First-principles data

Within a constant relaxation time in r²SCAN with spin-orbit coupling, Ir2SnSb4Te [Pnnm] (temperature: 900, doping: 20) is found to have a S (n-type, 10²⁰ cm⁻³, 900 K, constant τ) of -225 μV/K and a p-type Seebeck coefficient S (CRTA, p = 10²⁰ cm⁻³, T = 900 K) of 86 μV/K.
Within Boltzmann transport at a constant relaxation time (r²SCAN's bands fitted to HSE06's, with spin-orbit coupling), BiGeTe<sub>3</sub> [Cmc2<sub>1</sub>] (temperature: 900, bands: hse06, doping: 20) is found to have a S (n-type, 10²⁰ cm⁻³, 900 K, constant τ) of -113 μV/K, a conductivity effective mass at an electron concentration of 10²⁰ cm⁻³ and 900 K of 0.43 m0, an n-type N<sub>v</sub>*K* at 900 K and a carrier density of 10²⁰ cm⁻³ of 0.6, a doping-optimized n-type power factor at 900 K for a 10 fs scattering time of 9.0 μW/(cm K²), a best-axis power factor S²σ at optimal electron doping at 900 K for a relaxation time of 10 fs of 13.2 μW/(cm K²) and a best-to-worst-axis S²σ ratio at 900 K, at the electron concentration that maximises the best-axis S²σ of 13.3.